DFT results

Within DFT-r2SCAN, HfTiCN [R3m] is found to have an electronic density of states near the Fermi level (within about 0.2 eV) of 0.296 states/eV per atom, an avg. Fermi velocity v_F of 6.762 10⁵ m/s, an isotropically averaged Drude plasma energy of 6.173 eV, an in-plane Drude plasma frequency of 6.203 eV, a free-carrier plasma energy in the c direction of 6.111 eV and an orientation-averaged ρλ product of 9.705 10⁻¹⁶ Ω m².

Within DFT (LDA), WTi4 [C2/m] (in the WMo4 lattice) is found to have an electronic density of states near the Fermi level (within about 0.2 eV) of 1.346 states/eV per atom.

Y2In2S [R-3m] (+1% biaxial strain in the (0001) plane) was studied in DFT (LDA), where its electronic density of states near the Fermi level (within about 0.2 eV) equals 0.649 states/eV per atom.

Within optB86b-vdW, ZrVSb [I4/mmm] is found to have an electronic density of states near the Fermi level (within about 0.2 eV) of 0.632 states/eV per atom.

BaGeP [P-6m2] was studied in DFT-r2SCAN, where its electronic density of states near the Fermi level (within about 0.2 eV) equals 0.416 states/eV per atom, its avg. Fermi velocity v_F equals 6.856 10⁵ m/s, its isotropically averaged Drude plasma energy equals 4.784 eV, its in-plane Drude plasma frequency equals 5.405 eV, its free-carrier plasma energy in the c direction equals 3.198 eV and its orientation-averaged ρλ product equals 16.97 10⁻¹⁶ Ω m².

Within GAM, BaPdSn2 [R-3m] is found to have an electronic density of states near the Fermi level (within about 0.2 eV) of 0.359 states/eV per atom and an avg. Fermi velocity v_F of 5.620 10⁵ m/s.

Within HISS, SrMgZn2 [R-3m] is found to have an electronic density of states near the Fermi level (within about 0.2 eV) of 0.414 states/eV per atom and an avg. Fermi velocity v_F of 6.538 10⁵ m/s.

Within DFT-PBEsol, Sn2Ge3Si3 [R3m] is found to have an electronic density of states near the Fermi level (within about 0.2 eV) of 0.055 states/eV per atom, a Hill shear modulus of 40.84 GPa, a VRH-averaged elastic modulus E of 101.5 GPa, an elastic tensor component C11 of 122.3 GPa, an elastic tensor component C12 of 39.86 GPa and an elastic tensor component C13 of 32.03 GPa.

Within DFT-r2SCAN, Y2Pt3AuAl2 [P3m1] is found to have an electronic density of states near the Fermi level (within about 0.2 eV) of 0.514 states/eV per atom.

Within DFT (LDA), CuSnSb [P3m1] is found to have an electronic density of states near the Fermi level (within about 0.2 eV) of 0.419 states/eV per atom and an avg. Fermi velocity v_F of 10.32 10⁵ m/s.

VCr2 [Fd-3m] was studied in DFT-r2SCAN, where its electronic density of states near the Fermi level (within about 0.2 eV) equals 1.224 states/eV per atom.

Ag3Sn [P63/mmc] was studied in DFT-r2SCAN, where its electronic density of states near the Fermi level (within about 0.2 eV) equals 0.262 states/eV per atom.